Simulation summary

DFT (PBE) predicts that a two-dimensional crystal of Sc2SeTe2 (+2.4% uniaxial strain in its plane, at right angles to a shortest lattice vector, other dimensions held) (remark: doubtful) has a mean electron effective mass of 0.58 m_e.